First-principles data

r2SCAN run on Hf2Nb3C2N3 (space group C2/m, monoclinic), (100) slab, 4.6 Å film finished: mean nearest-neighbour distance = 2.046 angstrom, geometric slab thickness excluding atomic radii = 3.481 angstrom, shortest nearest-neighbor distance = 1.972 angstrom
PBEsol run on LiInF3 (space group P-1, triclinic), (110) slab, 8.8 Å film finished: mean nearest-neighbour distance = 1.967 angstrom, geometric slab thickness excluding atomic radii = 6.687 angstrom, shortest nearest-neighbor distance = 1.831 angstrom
r2SCAN run on TaNb2Ge2 (space group P4/mbm), (101) surface, 9.4 Å film finished: mean nearest-neighbour distance = 2.580 angstrom, geometric slab thickness excluding atomic radii = 8.870 angstrom, shortest nearest-neighbor distance = 2.492 angstrom
r2SCAN run on YMn6Ge6 (space group P6/mmm, hexagonal), (10-11) slab, 3.9 Å film finished: mean nearest-neighbour distance = 2.535 angstrom, geometric slab thickness excluding atomic radii = 5.151 angstrom, shortest nearest-neighbor distance = 2.473 angstrom
r2SCAN run on HfNi2Ga (space group Fm-3m, cubic), (110) slab, 4.2 Å film finished: mean nearest-neighbour distance = 2.470 angstrom, geometric slab thickness excluding atomic radii = 2.300 angstrom, shortest nearest-neighbor distance = 2.457 angstrom
r2SCAN run on Sc3PtZn3Si2 (space group P-62m), (10-10) surface, 22.5 Å film finished: mean nearest-neighbour distance = 2.589 angstrom, geometric slab thickness excluding atomic radii = 21.50 angstrom, shortest nearest-neighbor distance = 2.495 angstrom
HSE06+D3 run on ZnPSeS2 (space group C2/m, monoclinic), two-dimensional crystal, 1 layer finished: mean nearest-neighbour distance = 2.162 angstrom, distance between the outermost atomic planes = 3.452 angstrom, cell parameter a = 6.114 angstrom, unit-cell edge length b = 10.41 angstrom
r2SCAN run on Y6AsN2S2 (space group C2/m), (110) surface, 15.9 Å film finished: mean nearest-neighbour distance = 2.464 angstrom, geometric slab thickness excluding atomic radii = 14.80 angstrom, shortest nearest-neighbor distance = 2.174 angstrom
HSE06 run on ordered MgSn0.5Si0.5P2 (space group I-4, tetragonal), (100) slab, 14.5 Å film finished: mean nearest-neighbour distance = 2.351 angstrom, geometric slab thickness excluding atomic radii = 14.36 angstrom, shortest nearest-neighbor distance = 2.235 angstrom
r2SCAN run on Y4ScCu5 (space group P4/mmm, tetragonal), (110) slab, 4.8 Å film finished: mean nearest-neighbour distance = 2.675 angstrom, geometric slab thickness excluding atomic radii = 2.588 angstrom, shortest nearest-neighbor distance = 2.536 angstrom
r2SCAN run on MnCu3Al4 (space group P4/mmm, tetragonal), (110) slab, 4.1 Å film finished: mean nearest-neighbour distance = 2.508 angstrom, geometric slab thickness excluding atomic radii = 2.352 angstrom, shortest nearest-neighbor distance = 2.445 angstrom
PBEsol run on SrAu4ZnIn, slab cut parallel to the (100) plane, about 7 Å thick, with Ag for the outermost Au finished: mean nearest-neighbour distance = 2.766 angstrom, distance between the outermost atomic planes = 6.171 angstrom, substituent–host nearest-neighbor distance in the film = 2.746 angstrom